Relaxed structures from a DFT study of interstitial N at the perfect screw dislocation in Ge (Fd-3m)

They can include metastable forms and reference structures, such as a clean host or a free molecule. Learned potentials proposed many of the starting structures, and made any amorphous part.

The defect in the dipole's cell (Ge576N, charge -1), relaxed in r2SCAN:
577
Lattice="21.2816 -19.7002 2.0054 20.7081 19.7002 -2.014 0 0 16.0607" pbc="T T T"
Ge 30.173 10.249 -1.003
Ge 27.839 9.474 -0.77
Ge 13.867 6.907 -0.658
Ge 13.87 9.366 -0.723
Ge 25.526 6.19 -0.56
Ge 16.188 10.21 -0.582
Ge 23.176 10.286 -0.566
Ge 25.488 13.591 -0.607
Ge 18.556 6.138 -0.487
Ge 20.87 6.983 -0.477
Ge 20.858 9.443 -0.522
Ge 16.183 12.672 -0.548
Ge 23.167 12.747 -0.514
Ge 18.499 13.511 -0.471
Ge 18.589 3.68 -0.34
Ge 18.471 15.97 -0.335
Ge 20.778 16.823 -0.312
Ge 20.714 19.279 -0.056
Ge 14.191 -0.475 0.05
Ge 16.449 0.378 -0.031
Ge 40.801 0.403 0.007
Ge 30.086 0.498 0.023
Ge 5.839 0.472 0.086
Ge 25.76 -3.661 0.412
Ge 14.116 -2.939 0.374
Ge 5.715 2.921 0.374
Ge 36.046 3.61 0.394
Ge 33.724 2.739 0.519
Ge 28.074 -2.809 0.559
Ge 8.048 3.672 0.629
Ge 11.826 -6.297 0.747
Ge 11.836 -3.877 0.668
Ge 8.047 6.152 0.732
Ge 30.461 -6.957 0.877
Ge 31.351 6.96 0.875
Ge 10.36 9.425 1.01
Ge 31.357 9.423 0.951
Ge 9.472 -6.99 1.084
Ge 10.361 6.957 1.091
Ge 32.768 -6.126 1.229
Ge 29.005 6.233 1.21
Ge 12.695 10.206 1.234
Ge 32.746 -3.633 1.336
Ge 29.02 3.8 1.271
Ge 26.677 10.29 1.285
Ge 26.674 12.758 1.347
Ge 7.064 -2.775 1.439
Ge 12.754 2.798 1.405
Ge 15.052 6.106 1.397
Ge 17.362 9.403 1.442
Ge 24.351 9.47 1.424
Ge 15.008 13.492 1.446
Ge 22.043 6.167 1.538
Ge 17.372 6.944 1.493
Ge 24.36 7.009 1.458
Ge 19.68 10.245 1.485
Ge 19.668 12.703 1.529
Ge 21.982 13.547 1.518
Ge 4.749 -3.641 1.562
Ge 35.093 -2.927 1.589
N 30.84 0.062 1.604
Ge 26.726 2.909 1.588
Ge 15.073 3.645 1.55
Ge 10.755 -0.568 1.674
Ge 19.764 2.857 1.703
Ge 22.071 3.707 1.678
Ge 21.949 16.004 1.662
Ge 34.923 -0.481 1.874
Ge 26.699 0.447 1.933
Ge 17.542 -0.454 2.037
Ge 24.421 -0.39 2
Ge 2.289 0.44 1.987
Ge 12.972 0.37 1.964
Ge 19.843 0.403 1.984
Ge 37.26 0.369 1.986
Ge 6.976 -0.34 2.115
Ge 20.036 -16.841 2.275
Ge 22.342 -15.984 2.297
Ge 22.244 -3.695 2.305
Ge 17.596 -2.911 2.278
Ge 37.243 2.82 2.349
Ge 22.32 -13.525 2.433
Ge 19.956 -7.001 2.439
Ge 15.288 -3.757 2.383
Ge 24.551 -2.841 2.351
Ge 4.543 3.742 2.387
Ge 17.649 -12.771 2.475
Ge 24.635 -12.683 2.51
Ge 17.646 -10.307 2.527
Ge 24.636 -10.221 2.545
Ge 19.964 -9.462 2.484
Ge 15.3 -6.214 2.523
Ge 22.271 -6.155 2.45
Ge 15.327 -13.618 2.565
Ge 26.962 -6.911 2.623
Ge 10.626 -2.894 2.614
Ge 12.983 -9.501 2.735
Ge 26.953 -9.371 2.686
Ge 12.988 -7.05 2.741
Ge 29.316 -3.617 2.698
Ge 32.541 3.632 2.659
Ge 29.298 -6.098 2.82
Ge 9.201 3.007 2.763
Ge 32.545 6.1 2.803
Ge 9.104 0.597 3.048
Ge 30.175 10.26 3.016
Ge 33.973 -7.037 3.229
Ge 8.299 -6.131 3.163
Ge 30.156 0.594 3.19
Ge 30.196 3.008 3.246
Ge 11.55 6.116 3.169
Ge 8.315 -3.656 3.283
Ge 11.553 3.645 3.314
Ge 27.85 7.007 3.276
Ge 13.865 9.399 3.292
Ge 27.845 9.47 3.266
Ge 31.609 -2.789 3.372
Ge 13.874 6.934 3.36
Ge 16.19 10.217 3.432
Ge 23.172 10.277 3.446
Ge 25.483 13.579 3.395
Ge 18.547 6.131 3.525
Ge 25.527 6.194 3.461
Ge 20.864 6.976 3.534
Ge 20.854 9.436 3.49
Ge 16.179 12.677 3.463
Ge 23.164 12.738 3.497
Ge 18.495 13.518 3.544
Ge 36.272 -3.748 3.591
Ge 3.544 -2.837 3.631
Ge 16.265 2.817 3.618
Ge 25.551 3.735 3.589
Ge 38.582 -2.909 3.695
Ge 23.242 2.892 3.707
Ge 18.577 3.67 3.669
Ge 18.47 15.978 3.681
Ge 20.776 16.827 3.706
Ge 38.522 -0.449 3.93
Ge 27.97 -0.341 3.949
Ge 3.38 -0.392 3.982
Ge 21.012 -0.421 4.019
Ge 16.31 0.371 3.989
Ge 23.297 0.436 3.986
Ge 33.937 0.365 4.042
Ge 40.827 0.402 3.987
Ge 20.697 19.282 3.981
Ge 13.99 -0.491 4.099
Ge 5.638 0.459 4.064
Ge 23.52 -16.807 4.275
Ge 18.85 -16.032 4.316
Ge 18.766 -3.731 4.303
Ge 21.072 -2.876 4.279
Ge 18.79 -6.19 4.44
Ge 25.742 -3.647 4.429
Ge 14.113 -2.939 4.388
Ge 5.713 2.923 4.389
Ge 36.063 3.642 4.426
Ge 18.829 -13.571 4.46
Ge 25.808 -13.501 4.52
Ge 21.145 -12.723 4.451
Ge 21.139 -10.262 4.494
Ge 23.458 -9.419 4.536
Ge 16.476 -7.031 4.518
Ge 23.452 -6.958 4.485
Ge 14.162 -12.791 4.624
Ge 16.478 -9.49 4.551
Ge 25.769 -6.112 4.584
Ge 11.78 -3.69 4.644
Ge 28.053 -2.781 4.557
Ge 31.753 -0.545 4.561
Ge 33.746 2.797 4.571
Ge 28.129 -12.684 4.695
Ge 14.164 -10.335 4.692
Ge 28.131 -10.226 4.709
Ge 11.78 -6.17 4.748
Ge 7.992 3.86 4.684
Ge 8.002 6.28 4.763
Ge 30.47 -6.978 4.891
Ge 31.353 6.945 4.882
Ge 30.46 -9.44 4.965
Ge 10.366 9.43 5.026
Ge 31.355 9.412 4.961
Ge 9.466 -6.972 5.11
Ge 10.357 6.969 5.099
Ge 32.824 -6.282 5.229
Ge 32.82 -3.859 5.286
Ge 29.029 6.164 5.254
Ge 12.698 10.206 5.278
Ge 26.66 10.312 5.295
Ge 7.074 -2.817 5.42
Ge 29.029 3.696 5.351
Ge 15.05 6.09 5.409
Ge 24.344 9.47 5.439
Ge 26.657 12.769 5.364
Ge 12.764 2.76 5.451
Ge 17.37 6.937 5.507
Ge 24.35 7.01 5.472
Ge 17.362 9.4 5.454
Ge 19.681 10.243 5.497
Ge 19.672 12.704 5.539
Ge 15.018 13.486 5.47
Ge 21.989 13.551 5.53
Ge 4.755 -3.661 5.563
Ge 35.104 -2.934 5.607
Ge 26.705 2.916 5.614
Ge 15.08 3.623 5.568
Ge 22.035 6.171 5.552
Ge 9.071 0.551 5.688
Ge 19.755 2.859 5.713
Ge 22.062 3.712 5.688
Ge 21.96 16.012 5.673
Ge 35.196 -0.468 5.932
Ge 26.788 0.464 5.921
Ge 17.538 -0.456 6
Ge 6.856 -0.388 5.978
Ge 24.483 -0.388 6.023
Ge 19.822 0.403 5.969
Ge 37.452 0.377 6.014
Ge 12.852 0.325 6.127
Ge 2.289 0.438 6.052
Ge 20.041 -16.844 6.281
Ge 22.348 -15.994 6.306
Ge 22.245 -3.689 6.326
Ge 17.588 -2.911 6.284
Ge 22.325 -13.535 6.445
Ge 15.283 -3.761 6.401
Ge 24.554 -2.837 6.376
Ge 37.278 2.821 6.359
Ge 4.54 3.74 6.399
Ge 17.656 -12.757 6.494
Ge 24.64 -12.692 6.525
Ge 17.65 -10.297 6.545
Ge 19.967 -9.454 6.502
Ge 19.959 -6.995 6.459
Ge 15.3 -6.22 6.53
Ge 22.275 -6.149 6.468
Ge 15.338 -13.598 6.595
Ge 24.633 -10.233 6.559
Ge 26.952 -6.952 6.63
Ge 9.202 2.874 6.63
Ge 12.977 -9.5 6.718
Ge 26.959 -9.418 6.694
Ge 12.978 -7.039 6.705
Ge 29.275 -3.667 6.687
Ge 32.507 3.628 6.706
Ge 29.277 -6.136 6.826
Ge 10.626 -3.021 6.777
Ge 32.522 6.105 6.829
Ge 30.171 10.252 7.026
Ge 31.773 -0.655 7.09
Ge 10.724 -0.612 7.061
Ge 8.277 -6.127 7.187
Ge 11.53 6.108 7.178
Ge 33.982 -7.041 7.292
Ge 8.275 -3.658 7.331
Ge 31.638 -3.068 7.257
Ge 11.512 3.635 7.298
Ge 27.829 7.043 7.256
Ge 13.874 9.357 7.305
Ge 27.833 9.49 7.261
Ge 30.192 2.869 7.364
Ge 13.869 6.901 7.371
Ge 16.19 10.206 7.448
Ge 25.486 13.594 7.42
Ge 18.553 6.139 7.542
Ge 25.52 6.197 7.472
Ge 20.856 9.444 7.507
Ge 23.174 10.288 7.462
Ge 16.188 12.666 7.482
Ge 23.165 12.749 7.515
Ge 36.283 -3.757 7.602
Ge 3.565 -2.839 7.635
Ge 16.281 2.827 7.644
Ge 25.532 3.739 7.613
Ge 20.868 6.984 7.551
Ge 18.503 13.508 7.559
Ge 38.588 -2.911 7.72
Ge 23.225 2.893 7.719
Ge 18.586 3.682 7.687
Ge 18.478 15.967 7.697
Ge 20.783 16.822 7.719
Ge 33.898 0.319 7.919
Ge 38.555 -0.457 8
Ge 3.519 -0.391 8.005
Ge 20.968 -0.421 8.019
Ge 27.845 -0.392 8.032
Ge 16.446 0.38 7.995
Ge 23.263 0.436 7.97
Ge 40.829 0.406 8.03
Ge 20.722 19.278 7.977
Ge 14.189 -0.474 8.078
Ge 5.837 0.472 8.114
Ge 23.514 -16.805 8.3
Ge 18.873 -16.021 8.328
Ge 18.754 -3.727 8.316
Ge 21.059 -2.876 8.293
Ge 30.061 0.549 8.334
Ge 25.748 -3.664 8.442
Ge 14.115 -2.938 8.403
Ge 5.714 2.92 8.403
Ge 36.074 3.623 8.43
Ge 18.841 -13.564 8.472
Ge 25.81 -13.502 8.544
Ge 21.154 -12.72 8.462
Ge 21.144 -10.262 8.507
Ge 16.465 -7.032 8.535
Ge 23.452 -6.961 8.5
Ge 18.78 -6.187 8.455
Ge 14.146 -12.779 8.643
Ge 16.471 -9.492 8.568
Ge 23.46 -9.42 8.55
Ge 25.772 -6.126 8.594
Ge 28.067 -2.82 8.59
Ge 33.76 2.757 8.556
Ge 14.144 -10.31 8.705
Ge 11.836 -3.876 8.698
Ge 8.047 3.67 8.659
Ge 28.123 -12.666 8.762
Ge 28.127 -10.213 8.756
Ge 11.826 -6.296 8.777
Ge 8.046 6.149 8.763
Ge 30.467 -6.976 8.905
Ge 31.349 6.969 8.906
Ge 30.464 -9.442 8.983
Ge 10.361 9.417 9.043
Ge 31.357 9.43 8.98
Ge 9.472 -6.987 9.114
Ge 10.361 6.95 9.122
Ge 28.994 6.277 9.24
Ge 32.795 -6.208 9.262
Ge 28.992 3.854 9.314
Ge 12.702 10.178 9.271
Ge 26.67 10.305 9.314
Ge 32.799 -3.748 9.356
Ge 12.754 2.799 9.436
Ge 15.052 6.107 9.431
Ge 26.67 12.768 9.377
Ge 7.063 -2.774 9.469
Ge 17.372 6.943 9.524
Ge 24.353 7.017 9.487
Ge 17.362 9.402 9.474
Ge 24.347 9.476 9.454
Ge 19.679 10.244 9.516
Ge 15.016 13.479 9.48
Ge 4.747 -3.639 9.591
Ge 35.118 -2.945 9.619
Ge 26.709 2.919 9.618
Ge 15.073 3.646 9.582
Ge 22.038 6.171 9.568
Ge 19.668 12.703 9.562
Ge 21.982 13.547 9.55
Ge 10.755 -0.567 9.703
Ge 19.756 2.859 9.733
Ge 22.061 3.711 9.709
Ge 21.949 16.004 9.696
Ge 35.049 -0.491 9.916
Ge 24.376 -0.395 10.029
Ge 2.294 0.439 10.019
Ge 12.972 0.37 9.994
Ge 19.826 0.404 10.015
Ge 37.348 0.371 10.015
Ge 26.639 0.453 9.951
Ge 17.53 -0.453 10.068
Ge 6.973 -0.34 10.145
Ge 20.044 -16.839 10.303
Ge 22.348 -15.983 10.326
Ge 22.236 -3.698 10.336
Ge 17.593 -2.911 10.31
Ge 15.286 -3.756 10.414
Ge 24.542 -2.843 10.381
Ge 37.264 2.822 10.382
Ge 4.544 3.741 10.418
Ge 22.322 -13.525 10.463
Ge 17.657 -12.766 10.506
Ge 24.636 -12.684 10.54
Ge 19.966 -9.461 10.514
Ge 19.955 -7.001 10.47
Ge 22.269 -6.156 10.481
Ge 15.336 -13.609 10.598
Ge 17.648 -10.304 10.558
Ge 24.635 -10.224 10.575
Ge 15.3 -6.213 10.553
Ge 10.625 -2.892 10.644
Ge 26.952 -9.38 10.716
Ge 26.957 -6.922 10.652
Ge 29.311 -3.654 10.722
Ge 32.549 3.643 10.688
Ge 12.984 -9.499 10.765
Ge 12.987 -7.048 10.771
Ge 29.295 -6.127 10.845
Ge 9.2 3.007 10.794
Ge 32.544 6.112 10.833
Ge 30.095 0.602 10.943
Ge 30.174 10.267 11.046
Ge 9.103 0.597 11.078
Ge 8.298 -6.128 11.193
Ge 30.197 3.012 11.239
Ge 11.55 6.114 11.203
Ge 33.991 -7.075 11.271
Ge 8.315 -3.654 11.313
Ge 11.553 3.643 11.346
Ge 27.837 7.037 11.302
Ge 13.865 9.396 11.337
Ge 27.839 9.492 11.294
Ge 31.642 -2.936 11.351
Ge 13.874 6.931 11.399
Ge 25.482 13.58 11.429
Ge 25.52 6.204 11.488
Ge 20.853 9.437 11.522
Ge 16.191 10.214 11.467
Ge 23.171 10.279 11.479
Ge 16.18 12.673 11.502
Ge 23.164 12.739 11.529
Ge 36.282 -3.763 11.626
Ge 25.537 3.746 11.616
Ge 18.546 6.131 11.558
Ge 20.863 6.977 11.566
Ge 18.495 13.517 11.579
Ge 38.59 -2.915 11.728
Ge 3.544 -2.837 11.663
Ge 16.264 2.818 11.651
Ge 23.233 2.894 11.735
Ge 18.576 3.671 11.703
Ge 18.467 15.977 11.72
Ge 20.774 16.826 11.741
Ge 27.973 -0.335 11.907
Ge 38.547 -0.456 11.978
Ge 3.38 -0.393 12.018
Ge 20.994 -0.42 12.048
Ge 16.307 0.372 12.024
Ge 23.273 0.439 12.016
Ge 34.013 0.371 12.017
Ge 40.843 0.4 12.026
Ge 20.695 19.28 12.026
Ge 13.989 -0.489 12.132
Ge 5.637 0.459 12.098
Ge 31.806 -0.603 12.187
Ge 23.522 -16.808 12.307
Ge 18.866 -16.027 12.347
Ge 18.764 -3.731 12.334
Ge 21.069 -2.876 12.311
Ge 14.113 -2.938 12.419
Ge 5.713 2.923 12.421
Ge 18.836 -13.567 12.491
Ge 21.151 -12.719 12.481
Ge 21.143 -10.258 12.524
Ge 16.475 -7.03 12.548
Ge 23.456 -6.952 12.514
Ge 18.79 -6.19 12.471
Ge 25.749 -3.637 12.453
Ge 36.072 3.642 12.455
Ge 25.808 -13.502 12.551
Ge 16.479 -9.489 12.582
Ge 23.461 -9.415 12.567
Ge 25.776 -6.105 12.612
Ge 28.068 -2.773 12.574
Ge 33.756 2.797 12.593
Ge 14.166 -12.788 12.655
Ge 28.129 -12.687 12.726
Ge 14.164 -10.332 12.722
Ge 28.13 -10.23 12.74
Ge 11.78 -3.687 12.674
Ge 7.992 3.861 12.716
Ge 11.781 -6.167 12.778
Ge 8.002 6.281 12.795
Ge 30.466 -6.986 12.924
Ge 31.356 6.955 12.911
Ge 30.458 -9.446 12.996
Ge 31.356 9.42 12.989
Ge 9.466 -6.967 13.139
Ge 10.356 6.972 13.132
Ge 10.364 9.434 13.06
Ge 32.824 -6.306 13.253
Ge 32.828 -3.891 13.331
Ge 29.033 3.718 13.346
Ge 29.029 6.18 13.254
Ge 12.692 10.22 13.316
Ge 26.661 10.312 13.332
Ge 15.051 6.09 13.445
Ge 26.658 12.768 13.399
Ge 7.074 -2.816 13.451
Ge 12.764 2.76 13.484
Ge 17.371 6.937 13.541
Ge 24.351 7.01 13.505
Ge 17.363 9.4 13.489
Ge 24.344 9.47 13.471
Ge 19.682 10.243 13.53
Ge 15.01 13.49 13.503
Ge 4.755 -3.66 13.596
Ge 35.103 -2.936 13.627
Ge 26.711 2.928 13.623
Ge 15.081 3.623 13.603
Ge 22.036 6.171 13.583
Ge 19.672 12.704 13.573
Ge 21.989 13.551 13.563
Ge 9.072 0.551 13.72
Ge 19.756 2.859 13.746
Ge 22.063 3.712 13.722
Ge 21.959 16.011 13.707
Ge 26.805 0.479 13.919
Ge 17.539 -0.456 14.035
Ge 35.163 -0.472 13.98
Ge 6.857 -0.388 14.011
Ge 24.496 -0.382 14.023
Ge 19.823 0.403 14.006
Ge 37.429 0.368 14.039
Ge 2.287 0.437 14.09
Ge 12.853 0.325 14.16
Ge 20.046 -16.845 14.316
Ge 22.351 -15.994 14.338
Ge 17.589 -2.91 14.316
Ge 15.284 -3.76 14.432
Ge 22.252 -3.686 14.353
Ge 24.564 -2.83 14.404
Ge 37.272 2.814 14.393
Ge 4.54 3.741 14.431
Ge 22.327 -13.534 14.477
Ge 17.659 -12.755 14.524
Ge 19.97 -9.452 14.532
Ge 19.962 -6.993 14.489
Ge 22.278 -6.146 14.498
Ge 15.341 -13.596 14.625
Ge 24.641 -12.69 14.556
Ge 17.652 -10.295 14.575
Ge 24.634 -10.232 14.59
Ge 15.301 -6.218 14.56
Ge 12.978 -9.495 14.748
Ge 26.959 -9.415 14.724
Ge 12.979 -7.035 14.734
Ge 26.952 -6.949 14.66
Ge 29.271 -3.658 14.708
Ge 31.696 -0.627 14.715
Ge 9.202 2.875 14.661
Ge 32.507 3.644 14.723
Ge 10.627 -3.021 14.808
Ge 29.274 -6.128 14.854
Ge 32.529 6.114 14.854
Ge 10.725 -0.612 15.094
Ge 8.278 -6.127 15.219
Ge 31.617 -2.997 15.229
Ge 11.529 6.111 15.209
Ge 33.968 -7.02 15.339
Ge 30.192 2.875 15.317
Ge 11.512 3.637 15.329
Ge 27.84 7.021 15.287
Ge 8.276 -3.658 15.362
Ge 36.266 -3.752 15.636
Ge 25.546 3.732 15.641
Ge 3.565 -2.839 15.669
Ge 16.284 2.824 15.676
Ge 23.236 2.891 15.746
Ge 38.573 -2.907 15.754
Ge 33.744 0.297 15.901
Ge 38.514 -0.454 16.042
Ge 3.521 -0.391 16.04
Ge 20.991 -0.419 16.047
Ge 27.846 -0.39 16.026
Ge 23.297 0.435 15.998
Ge 23.514 -16.805 16.334
Ge 18.761 -3.725 16.345
Ge 21.067 -2.874 16.322
Ge 18.867 -16.025 16.359
Ge 18.838 -13.567 16.504
Ge 21.152 -12.721 16.492
Ge 21.143 -10.263 16.538
Ge 23.454 -6.96 16.53
Ge 18.783 -6.184 16.485
Ge 25.811 -13.5 16.576
Ge 16.474 -9.488 16.598
Ge 23.46 -9.419 16.581
Ge 16.468 -7.029 16.565
Ge 25.773 -6.122 16.625
Ge 14.149 -12.772 16.671
Ge 14.148 -10.305 16.735
Ge 28.123 -12.661 16.793
Ge 28.127 -10.206 16.787
Ge 30.463 -9.427 17.014
